First-principles data

According to HSE, Ca substituting for Y adjacent to a vacancy on the O sublattice in C-type yttrium sesquioxide (charge 0, spin 1/2, on the Y site with 6 O at a mean 2.28 Å, about C1 symmetry, nucleus: Y with 5 O at 2.17 to 2.31 Å, 3.71 Å from the atom with the most spin) has a net spin on the atom (in its Voronoi cell) of 0.131 electrons, a net s spin on the atom (in its PAW sphere) of 0.005 electrons, a net p spin on the atom (in its PAW sphere) of 0.027 electrons, a net d spin on the atom (in its PAW sphere) of 0.031 electrons and a net f spin on the atom (in its PAW sphere) of 0.004 electrons. At the PBEsol on HSE06 geometries level, Tc substituting for Ga in 3C-gallium monophosphide (charge -1, spin 1/2, about C3v symmetry, nucleus: P with 1 Tc at 2.33 Å and 3 Ga at 2.34 Å, 2.33 Å from the atom with the most spin) shows a net spin on the atom (in its Voronoi cell) of 0.079 electrons. At the HSE level, Mn substituting for La in A-lanthanum sesquioxide (charge +2, spin 1, about C3v symmetry, nucleus: Mn with 4 O at 1.68 to 1.73 Å, part of the defect and with the most spin) shows a net spin on the atom (in its Voronoi cell) of 1.846 electrons, a net s spin on the atom (in its PAW sphere) of 0.009 electrons, a net p spin on the atom (in its PAW sphere) of -0.005 electrons and a net d spin on the atom (in its PAW sphere) of 1.823 electrons. At the DD-PBE0 on HSE06 geometries level, Ga on a lattice site adjacent to Te on a lattice site in diamond cubic elemental silicon (space group Fd-3m, no. 227) (charge 0, spin 1/2, about C3v symmetry, nucleus: Te with 3 Si at 2.61 to 2.62 Å and 1 Ga at 2.72 Å, part of the defect, 2.61 Å from the atom with the most spin) (remark: the cell is far too small for this state; sensitive to the k-mesh) shows a net spin on the atom (in its Voronoi cell) of 0.025 electrons. At the DD-PBE0 on HSE06 geometries level, Rh substituting for Si in beta-trisilicon tetranitride (space group P63/m, no. 176) (charge 0, spin 1/2, about Cs symmetry, nucleus: Si with 4 N at 1.69 to 1.74 Å, 3.13 Å from the atom with the most spin, mean of 2 alike) shows a net spin on the atom (in its Voronoi cell) of 0.010 electrons. At the DD-PBE0 on HSE06 geometries level, Mn substituting for Ga adjacent to a vacancy on the Ga sublattice in α-gallium mononitride (charge 0, spin 5/2, about Cs symmetry, nucleus: Mn with 4 N at 1.72 to 1.98 Å, part of the defect and with the most spin) (remark: may be spin-contaminated) shows a net spin on the atom (in its Voronoi cell) of 3.052 electrons. At the PBEsol on HSE06 geometries level, Au on C's site in C (space group Fd-3m) (charge +2, spin 1/2, about C3v symmetry, nucleus: Au with 7 C at 1.89 to 2.54 Å, part of the defect, 1.89 Å from the atom with the most spin) shows a net spin on the atom (in its Voronoi cell) of 0.165 electrons. According to PBEsol on HSE06 geometries, Ca on Hf's site next to Zr on Hf's site in monoclinic HfO2 (space group P21/c) (charge -1, spin 1/2, about C1 symmetry, nucleus: Zr with 7 O at 1.95 to 2.30 Å, part of the defect, 3.83 Å from the atom with the most spin) (remark: this charge is never the stable one) has a net spin on the atom (in its Voronoi cell) of 0.000 electrons. At the DD-PBE0 on HSE06 geometries level, Ir on Si's site in α-quartz SiO2 (space group P3221) (charge -2, spin 1/2, about C1 symmetry, nucleus: Si with 4 O at 1.58 to 1.65 Å, 2.96 Å from the atom with the most spin) shows a net spin on the atom (in its Voronoi cell) of -0.003 electrons. At the DD-PBE0 on HSE06 geometries level, Mn on Sn's site in rutile SnO2 (space group P42/mnm) (charge -1, spin 2, about C2h symmetry, nucleus: Sn with 6 O at 2.04 to 2.08 Å, 3.69 Å from the atom with the most spin, mean of 4 alike) shows a net spin on the atom (in its Voronoi cell) of 0.003 electrons. At the r²SCAN on HSE06 geometries level, Ga substituting for Si adjacent to Ti substituting for Si in 4H-carborundum (4H polytype, charge 0, spin 1/2, on the hexagonal site of Si and the quasi-cubic site of Si, about Cs symmetry, nucleus: Si with 4 C at 1.88 to 1.90 Å, 1.88 Å from the atom with the most spin, mean of 2 alike) (remark: probably depends on the cell's size) shows a net spin on the atom (in its Voronoi cell) of 0.007 electrons. According to HSE, an interstitial Zn atom in zinc blende SiGe (space group F-43m, no. 216) (an ordered alloy, charge +1, spin 1/2, about Td symmetry, nucleus: Ge with 4 Si at 2.40 to 2.47 Å and 1 Zn at 2.83 Å, 2.83 Å from the atom with the most spin, mean of 6 alike) has a net spin on the atom (in its Voronoi cell) of 0.014 electrons, a net s spin on the atom (in its PAW sphere) of 0.003 electrons, a net p spin on the atom (in its PAW sphere) of 0.001 electrons and a net d spin on the atom (in its PAW sphere) of 0.003 electrons. At the HSE level, O substituting for As adjacent to Si substituting for Ga in cubic gallium monoarsenide (charge -1, spin 1/2, about Cs symmetry, nucleus: Ga with 4 As at 2.44 to 2.46 Å, 4.37 Å from the atom with the most spin, mean of 2 alike) (remark: this charge is never the stable one) shows a net spin on the atom (in its Voronoi cell) of 0.013 electrons, a net s spin on the atom (in its PAW sphere) of 0.005 electrons, a net p spin on the atom (in its PAW sphere) of 0.004 electrons and a net d spin on the atom (in its PAW sphere) of 0.002 electrons. At the PBEsol on HSE06 geometries level, Mn substituting for Hf in zircon-type hafnium(IV) silicate (charge 0, spin 3/2, about C2v symmetry, nucleus: Mn with 6 O at 1.91 to 2.11 Å, part of the defect and with the most spin) shows a net spin on the atom (in its Voronoi cell) of 2.826 electrons. According to r²SCAN on HSE06 geometries, Y on Zr's site next to interstitial H in monoclinic ZrO2 (space group P21/c) (charge +1, spin 1/2, about C1 symmetry, nucleus: Zr with 7 O at 2.06 to 2.31 Å, 2.13 Å from the atom with the most spin) (remark: a lower, rearranged state exists) has a net spin on the atom (in its Voronoi cell) of -0.007 electrons. According to HSE, Co substituting for Hf in hafnium zirconate (space group Pc, no. 7) (polar orthorhombic phase, Hf and Zr in alternate (001) planes, charge -3, spin 1, about C1 symmetry, nucleus: Zr with 7 O at 1.97 to 2.29 Å, 3.15 Å from the atom with the most spin) has a net spin on the atom (in its Voronoi cell) of -0.039 electrons, a net s spin on the atom (in its PAW sphere) of -0.003 electrons, a net p spin on the atom (in its PAW sphere) of -0.001 electrons and a net d spin on the atom (in its PAW sphere) of -0.025 electrons.